{"formula": "monoclinic ZrO2", "sg": "P21/c", "case": "F on O's site next to Hf on Zr's site, charge +1, on the O site with 3 Zr at 2.05 to 2.16 Å, atom: O with 1 Hf at 2.07 Å and 3 Zr at 2.16 to 2.29 Å, 2.1 Å from the defect", "xc": "HSE06 ΔSCF on r2SCAN geometries", "remark": "such values missed their lab check", "core-level O 1s binding-energy shift (relative to the same site in the perfect crystal) [eV]": 0.38, "core-level O 1s binding-energy shift (relative to the mean over O's sites in the perfect crystal) [eV]": 0.63}
{"formula": "bare hexagonal La2O3(0001)", "case": "O atom (bonded to C, and to 3 La of the surface) of intact adsorbed Mo(CO)6, coverage 0.83 per nm²", "xc": "HSE06 ΔSCF on r2SCAN+rVV10 geometries", "remark": "not checked against measurements; a bond of the surface opens; a little less sure, as it converged slowly", "core-level O 1s binding-energy shift (relative to O bonded to C in gaseous hexacarbonylmolybdenum) [eV]": -4.18}
{"formula": "SiO2/Si(110) stack", "case": "O atom (bonded to 2 Si at 1.62 to 1.68 Å with an angle of 140°; 2.7 Å from the defect's centre; 0.3 Å into the Si from the interface) at a Si vacancy (charge -2; 2.9 Å into the Si from the interface) in a stack", "xc": "HSE06 ΔSCF", "remark": "atoms' shifts narrowly missed their lab check; one small model of the interface; includes this model's interface dipole", "core-level O 1s binding-energy shift (relative to the mean line inside the amorphous SiO2 without the defect) [eV]": -1.79}
{"formula": "Al2O3/4H-SiC(0001) interface", "case": "O atom (bonded to 3 Al at 1.77 to 1.86 Å; 3.1 Å from the defect's centre; 3.0 Å into the amorphous Al2O3 from the interface at the Si face (0001) of 4H-SiC) at an O vacancy (charge +2; 2.9 Å into the amorphous Al2O3 from the interface at the Si face (0001) of 4H-SiC) in a stack", "xc": "r2SCAN ΔSCF on HSE06 geometries", "remark": "atoms' shifts narrowly missed their lab check; one small model of the interface; includes a wider rearrangement of the stack; atoms move off their sites", "core-level O 1s binding-energy shift (relative to the mean line inside the amorphous Al2O3 without the defect) [eV]": 0.66}
{"formula": "a-HfO2 with OH coverage of 6.7 nm⁻²", "case": "O atom (bonded to C, and to Hf of the surface; accepting an H bond from O) of intact adsorbed HCHO, coverage 0.84 per nm²", "xc": "HSE06 ΔSCF on r2SCAN+rVV10 geometries", "remark": "not checked against measurements; one small patch, and a learned potential made the glass; at best metastable, as a reacted form is lower; a bond of the surface opens", "core-level O 1s binding-energy shift (relative to O bonded to C in gaseous HCHO) [eV]": -3.34}
{"formula": "cubic yttrium oxide", "sg": "Ia-3", "case": "Si_Y–H_i, charge +2, on the Y site with 6 O at 2.25 to 2.33 Å, atom: O with 1 H at 0.99 Å, 3 Y at 2.26 to 2.31 Å and 1 O at 2.58 Å, 1.0 Å from the defect", "xc": "PBEsol ΔSCF on r2SCAN geometries", "remark": "such values missed their lab check", "core-level O 1s binding-energy shift (relative to the perfect crystal) [eV]": 2.35}
{"formula": "amorphous indium gallium zinc oxide with an atomic ratio of In:Ga:Zn = 2:3:1", "case": "O atom (neighbours Zn at 1.96 Å (which has 4 O), Ga at 2.03 Å (5 O), In at 2.11 Å (6 O), In at 2.33 Å (6 O)), defect-free, quenched sample 6", "xc": "HSE06 ΔSCF on r2SCAN geometries", "remark": "not checked against measurements; a learned potential made the glass", "core-level O 1s binding-energy shift (relative to its element's mean in the defect-free film) [eV]": 0.10}
{"formula": "a-Al2O3 on a-SiO2", "case": "O atom (bonded to 3 Al at 1.74 to 1.85 Å; 4.5 Å from the defect's centre; 5.3 Å into the amorphous Al2O3 from the interface) at an O vacancy (charge 0; 3.7 Å into the amorphous Al2O3 from the interface) in a stack", "xc": "r2SCAN ΔSCF on HSE06 geometries", "remark": "atoms' shifts narrowly missed their lab check; one small model of the interface", "core-level O 1s binding-energy shift (relative to the same atom without the defect) [eV]": -0.02}
{"formula": "amorphous indium gallium zinc oxide with an atomic ratio of In:Ga:Zn = 2:1:3", "case": "O atom (neighbours Ga at 1.88 Å (which has 4 O), In at 2.18 Å (5 O), In at 2.25 Å (4 O), In at 2.34 Å (5 O); 2.6 Å from the defect) at an O vacancy (charge 0; the missing O was bonded to 3 In; nearest metals In at 1.9 Å, In at 2.0 Å, In at 2.6 Å, Ga at 2.7 Å and Ga at 3.2 Å)", "xc": "LAK ΔSCF on r2SCAN geometries", "remark": "not checked against measurements; a learned potential made the glass", "core-level O 1s binding-energy shift (relative to its element's mean in the defect-free film) [eV]": -0.15}
{"formula": "Al2O3/GaN(0001)", "case": "O atom (bonded to 1 H at 0.98 Å and 2 Al at 1.85 to 1.89 Å; bonded to the added H; 5.1 Å into the amorphous Al2O3 from the interface at the N face (000-1) of GaN) at interstitial H (charge +1; 5.3 Å into the amorphous Al2O3 from the interface at the N face (000-1) of GaN) in a stack", "xc": "r2SCAN ΔSCF on HSE06 geometries", "remark": "atoms' shifts narrowly missed their lab check; one small model of the interface; the glass has partly ordered; includes a wider rearrangement of the stack", "core-level O 1s binding-energy shift (relative to the mean line inside the amorphous Al2O3 without the defect) [eV]": 1.52}
{"formula": "bare Cu(111)", "case": "O atom (in C11H10Co2O5; bonded to C; O-C 1.14 Å) of the adsorbed product of the step CCTBA → CO* + C11H10Co2O5* (CCTBA dissociates at its Co-C bond), coverage 1.14 per nm²", "xc": "r2SCAN ΔSCF on r2SCAN+rVV10 geometries", "remark": "not checked against measurements; the product may have lower forms; a charge-transfer final state, so the main line may lie higher", "core-level O 1s binding-energy shift (relative to O bonded to C in gaseous CCTBA, after adding the adsorbate-free surface's work function) [eV]": -1.57, "final-state (screening) part of the O 1s shift (relative to O bonded to C in gaseous CCTBA, after adding the adsorbate-free surface's work function) [eV]": -1.95}
{"formula": "a-HfO2 on a-Al2O3", "case": "O atom (bonded to 1 H at 1.01 Å, 1 Al at 1.88 Å and 2 Hf at 2.33 to 2.47 Å; bonded to the added H; 1.1 Å into the amorphous HfO2 from the interface) at interstitial H (charge +1; 0.7 Å into the amorphous HfO2 from the interface) in a stack", "xc": "PBEsol ΔSCF on HSE06 geometries", "remark": "atoms' shifts narrowly missed their lab check; one small model of the interface; includes a wider rearrangement of the stack", "core-level O 1s binding-energy shift (relative to the mean line inside the amorphous HfO2 without the defect) [eV]": 1.85, "initial-state part of the O 1s shift (relative to the mean line inside the amorphous HfO2 without the defect) [eV]": 1.06, "final-state (screening) part of the O 1s shift (relative to the mean line inside the amorphous HfO2 without the defect) [eV]": 0.79}
{"formula": "amorphous InGaZnO4 of low density (4.75 g/cm³)", "case": "O atom (neighbours Ga at 1.88 Å (which has 4 O), In at 2.10 Å (5 O), In at 2.14 Å (5 O); 3.61 Å from the defect) at an O vacancy holding one H (charge -1; as H on metal; the missing O was bonded to 2 In, 1 Ga and 1 Zn; nearest metals In at 1.7 Å, Ga at 2.0 Å, In at 2.4 Å, Zn at 2.7 Å and Zn at 3.4 Å)", "xc": "HSE06 ΔSCF on r2SCAN geometries", "remark": "not checked against measurements; a learned potential made the glass; it may ionize in a larger cell; metals trap two of the electrons, and in HSE06 such forms are almost never as stable as charge +1; without the cell's charged background, about 0.2 eV higher per unit of positive charge", "core-level O 1s binding-energy shift (relative to its element's mean in the defect-free film) [eV]": -0.35}
{"formula": "pristine (0001) facet of β-phase Si3N4", "case": "O atom (bonded to H and O; donating an H bond to N) of intact adsorbed H2O2, coverage 0.67 per nm²", "xc": "r2SCAN ΔSCF on r2SCAN+rVV10 geometries", "remark": "not checked against measurements; the surface is metastable, as it has a lower form; at best metastable, as a reacted form is lower; less sure, as electrons probably drifted into a level that the hole pulls down", "core-level O 1s binding-energy shift (relative to O bonded to H and O in gaseous H2O2) [eV]": -2.70, "final-state (screening) part of the O 1s shift (relative to O bonded to H and O in gaseous H2O2) [eV]": -3.59}
{"formula": "amorphous In-Ga-Zn oxide (In:Ga:Zn = 1:2:1)", "case": "O atom (of a hydroxyl; neighbours Ga at 1.95 Å (which has 5 O), Zn at 1.97 Å (4 O); H at 0.990 Å; 0.99 Å from the defect) at interstitial H (charge +1; as a hydroxyl; nearest metals Zn at 2.2 Å, Zn at 2.6 Å, Ga at 2.7 Å, Ga at 2.8 Å and In at 2.9 Å)", "xc": "LAK ΔSCF on r2SCAN geometries", "remark": "a learned potential made the glass; without the cell's charged background, about 0.2 eV higher per unit of positive charge", "core-level O 1s binding-energy shift (relative to its element's mean in the defect-free film) [eV]": 1.21}
{"formula": "amorphous indium zinc oxide with an atomic In:Zn ratio of 5:1", "case": "O atom (of a hydroxyl; neighbours In at 2.23 Å (which has 6 O), In at 2.26 Å (5 O), In at 2.28 Å (5 O); H at 0.984 Å; 0.98 Å from the defect) at interstitial H (charge +1; as a hydroxyl; nearest metals In at 2.4 Å, In at 2.6 Å, Zn at 2.8 Å, In at 2.8 Å and In at 2.8 Å)", "xc": "HSE06 ΔSCF on r2SCAN geometries", "remark": "a learned potential made the glass; without the cell's charged background, about 0.2 eV higher per unit of positive charge", "core-level O 1s binding-energy shift (relative to its element's mean in the defect-free film) [eV]": 1.97}
{"formula": "gaseous propionic acid (EtCOOH)", "case": "O atom (bonded to C), isolated molecule", "xc": "all-electron r2SCAN ΔSCF on r2SCAN+rVV10 geometries", "core-level O 1s binding-energy shift (relative to O bonded to 2 H in gaseous H2O) [eV]": -1.86}
{"formula": "Si(100)-(2×1) slab with one NH2 at the same end of every dimer in a row and one H at the opposite end", "case": "O atom (bonded to 2 Si of the surface) of reacted N2O (split into N2 (with no bond to the surface) and O (on Si)), coverage 0.85 per nm²", "xc": "PBEsol ΔSCF on r2SCAN+rVV10 geometries", "remark": "not checked against measurements; other products may be lower", "core-level O 1s binding-energy shift (relative to O bonded to N in gaseous N2O) [eV]": -6.40}
{"formula": "hydroxylated α-cristobalite SiO2(101) (single silanols, 4.9 OH/nm²)", "case": "O atom (in C6H13O3V; bonded to C and V) of the adsorbed product of the step O-VO(OiPr)2* + H → O-VO(OiPr)(OCMe2)* + H2 (earlier: VO(OiPr)3 binds at O-H and loses OiPr as iPrOH), coverage 0.61 per nm²", "xc": "HSE06 ΔSCF on r2SCAN+rVV10 geometries", "remark": "not checked against measurements; the product may have lower forms; less sure, as electrons probably drifted into a level that the hole pulls down", "core-level O 1s binding-energy shift (relative to O bonded to C and V in gaseous VO(OiPr)3) [eV]": 1.77}
{"formula": "a-Al2O3 on a-InGa3Zn2O8", "case": "O atom (bonded to 4 Al at 1.87 to 2.25 Å; 2.5 Å into the amorphous Al2O3 from the interface) in a stack", "xc": "HSE06 ΔSCF", "remark": "atoms' shifts narrowly missed their lab check; one small model of the interface", "core-level O 1s binding-energy shift (relative to the mean line inside the amorphous Al2O3) [eV]": 0.99}
{"formula": "amorphous indium gallium oxide with an atomic In:Ga ratio of 2:1", "case": "O atom (neighbours Ga at 1.95 Å (which has 4 O), In at 2.23 Å (6 O), In at 2.24 Å (5 O), In at 2.35 Å (6 O); 2.42 Å from the defect) at an O vacancy (charge 0; the missing O was bonded to 2 In and 1 Ga; nearest metals In at 1.9 Å, In at 2.1 Å, Ga at 2.2 Å, In at 3.6 Å and In at 3.6 Å)", "xc": "LAK ΔSCF on r2SCAN geometries", "remark": "not checked against measurements; a learned potential made the glass; it may ionize in a larger cell", "core-level O 1s binding-energy shift (relative to its element's mean in the defect-free film) [eV]": 0.07}
{"formula": "clean (110) surface of InP", "case": "O atom (in O3Ru; bonded to Ru, and to In of the surface) of reacted RuO4 (split into O3Ru (on In and P) and O (on In and P)), coverage 0.68 per nm²", "xc": "PBEsol ΔSCF on r2SCAN+rVV10 geometries", "remark": "not checked against measurements; other products may be lower; less sure, as electrons probably drifted into a level that the hole pulls down", "core-level O 1s binding-energy shift (relative to O bonded to Ru in gaseous RuO4) [eV]": -4.12}
{"formula": "corundum (alumina)", "case": "Hf_Al–Zn_Al, charge 0, atom: O with 2 Al at 1.84 Å, 1 Hf at 2.05 Å and 1 Zn at 2.31 Å, 2.0 Å from the defect", "xc": "HSE06 ΔSCF on r2SCAN geometries", "remark": "such values missed their lab check", "core-level O 1s binding-energy shift (relative to the perfect crystal) [eV]": -0.37}
{"formula": "amorphous Al2O3 on amorphous InGaZnO4", "case": "O atom (bonded to 1 H at 0.96 Å, 1 Zn at 2.20 Å and 1 In at 2.21 Å; bonded to the added H; 4.7 Å into the amorphous InGaZnO4 from the interface) at a Ga vacancy with added 2 H (charge -1; 2.3 Å into the amorphous InGaZnO4 from the interface) in a stack", "xc": "HSE06 ΔSCF", "remark": "atoms' shifts narrowly missed their lab check; one small model of the interface; includes a wider rearrangement of the stack; an unsure alignment; the passivant doesn't stay bonded at the defect", "core-level O 1s binding-energy shift (relative to the mean line inside the amorphous InGaZnO4 without the defect) [eV]": 1.34}
{"formula": "monoclinic HfO2(001) film on an amorphous SiO2 substrate", "case": "O atom (bonded to 1 Si at 1.64 Å and 2 Hf at 2.17 to 2.27 Å; 2.1 Å from the defect's centre; 0.1 Å into the monoclinic HfO2 from the interface) at an O vacancy (charge +2; 0.7 Å into the monoclinic HfO2 from the interface) in a stack", "xc": "r2SCAN ΔSCF on HSE06 geometries", "remark": "atoms' shifts narrowly missed their lab check; one small model of the interface", "core-level O 1s binding-energy shift (relative to the mean line inside the monoclinic HfO2 without the defect) [eV]": 2.02}
{"formula": "amorphous indium gallium oxide with an atomic In:Ga ratio of 3:1", "case": "O atom (neighbours In at 2.22 Å (which has 5 O), In at 2.22 Å (5 O), In at 2.23 Å (5 O), In at 2.25 Å (6 O); 2.55 Å from the defect) at an O vacancy holding one H (charge +1; as H on metal; the missing O was bonded to 4 In; nearest metals In at 2.0 Å, In at 2.2 Å, In at 2.4 Å, In at 2.6 Å and In at 3.3 Å)", "xc": "r2SCAN ΔSCF", "remark": "not checked against measurements; a learned potential made the glass; without the cell's charged background, about 0.2 eV higher per unit of positive charge", "core-level O 1s binding-energy shift (relative to its element's mean in the defect-free film) [eV]": 0.40}
{"formula": "Si4O5N2/Si(001) stack", "case": "O atom (bonded to 2 Si at 1.60 to 1.72 Å with an angle of 149°; 2.4 Å from the defect's centre; 0.2 Å into the Si from the interface) at interstitial H (charge -1; 0.1 Å into the amorphous Si4O5N2 from the interface) in a stack", "xc": "PBEsol ΔSCF on HSE06 geometries", "remark": "atoms' shifts narrowly missed their lab check; one small model of the interface", "core-level O 1s binding-energy shift (relative to the same atom without the defect) [eV]": -0.65, "initial-state part of the O 1s shift (relative to the same atom without the defect) [eV]": -0.63, "final-state (screening) part of the O 1s shift (relative to the same atom without the defect) [eV]": -0.02}
{"formula": "HfO2/Si(001) stack", "case": "O atom (bonded to 2 Hf at 1.94 to 1.97 Å with an angle of 136°; 2.4 Å from the defect's centre; 7.0 Å into the amorphous HfO2 from the interface) at an O vacancy (charge 0; 5.3 Å into the amorphous HfO2 from the interface) in a stack", "xc": "PBEsol ΔSCF on HSE06 geometries", "remark": "atoms' shifts narrowly missed their lab check; one small model of the interface", "core-level O 1s binding-energy shift (relative to the mean line inside the amorphous HfO2 without the defect) [eV]": -0.77, "initial-state part of the O 1s shift (relative to the mean line inside the amorphous HfO2 without the defect) [eV]": -0.55, "final-state (screening) part of the O 1s shift (relative to the mean line inside the amorphous HfO2 without the defect) [eV]": -0.22}
{"formula": "Ti3AlC(001)/a-HfO2/Ti3AlC(001) stack", "case": "O atom (bonded to 2 Hf at 1.91 to 1.99 Å with an angle of 122°; 2.2 Å from the defect's centre; 2.3 Å into the amorphous HfO2 from the electrode's outer plane) at a Ti vacancy (in the electrode's outer plane) in a stack", "xc": "PBEsol ΔSCF on r2SCAN geometries", "remark": "atoms' shifts narrowly missed their lab check; one small model of the interface; the stack's own moments are left out; the shift's zero is unsure by a few tenths of an eV", "core-level O 1s binding-energy shift (relative to the mean line 3 to 5.5 Å from the metal in the amorphous HfO2 without the defect) [eV]": -0.58, "initial-state part of the O 1s shift (relative to the mean line 3 to 5.5 Å from the metal in the amorphous HfO2 without the defect) [eV]": -0.48, "final-state (screening) part of the O 1s shift (relative to the mean line 3 to 5.5 Å from the metal in the amorphous HfO2 without the defect) [eV]": -0.10}
{"formula": "amorphous Ga2O3", "case": "O atom (neighbours Ga at 1.85 Å (which has 4 O), Ga at 1.85 Å (4 O), Ga at 1.94 Å (4 O); 2.19 Å from the defect) at an O vacancy holding one H (charge +1; as H on metal; the missing O was bonded to 3 Ga; nearest metals Ga at 1.8 Å, Ga at 2.2 Å, Ga at 2.3 Å, Ga at 3.1 Å and Ga at 3.6 Å)", "xc": "r2SCAN ΔSCF", "remark": "not checked against measurements; a learned potential made the glass; without the cell's charged background, about 0.2 eV higher per unit of positive charge", "core-level O 1s binding-energy shift (relative to its element's mean in the defect-free film) [eV]": 0.78}
{"formula": "OH-terminated anatase TiO2(001) (4.7 terminal OH nm⁻²)", "case": "O atom (in CHO2; bonded to C, and to Ti of the surface; one of 2 alike) of the adsorbed product of the step OH* + HCOOH → O2CH* + H2O, coverage 0.78 per nm²", "xc": "r2SCAN ΔSCF on r2SCAN+rVV10 geometries", "remark": "not checked against measurements; the real surface's full reconstruction is left out; the product may have lower forms", "core-level O 1s binding-energy shift (relative to O bonded to C in gaseous HCOOH) [eV]": -0.78, "initial-state part of the O 1s shift (relative to O bonded to C in gaseous HCOOH) [eV]": 1.45, "final-state (screening) part of the O 1s shift (relative to O bonded to C in gaseous HCOOH) [eV]": -2.23}
{"formula": "amorphous Al2O3 on β-Ga2O3(-201)", "case": "O atom (bonded to 2 Al at 1.76 Å and 1 Ga at 2.27 Å; 2.1 Å from the defect's centre; 0.9 Å into the amorphous Al2O3 from the interface) at an O vacancy (charge +2; 1.0 Å into the amorphous Al2O3 from the interface) in a stack", "xc": "HSE06 ΔSCF", "remark": "atoms' shifts narrowly missed their lab check; one small model of the interface; the glass has partly ordered", "core-level O 1s binding-energy shift (relative to the same atom without the defect) [eV]": 0.81}